Formula	Case	Method	Remark	Oxygen K-edge photoabsorption cross section at peak 1 of 3 [Mb]	O K-edge absorption cross section at the 2nd of 3 peaks [Mb]	σ_peak (O K-edge XAS, peak 3 of 3) [Mb]
amorphous InGaZnO4 of low density (5.24 g/cm³)	O atom (neighbours Ga at 1.81 Å (which has 4 O), Zn at 1.90 Å (4 O), Zn at 1.95 Å (4 O)), defect-free, quenched sample 6, 1 eV broadening, energy scale calibrated to ZnO's measured peak	r2SCAN with half a core hole	not checked against measurements; a learned potential made the glass	1.12	0.78	0.69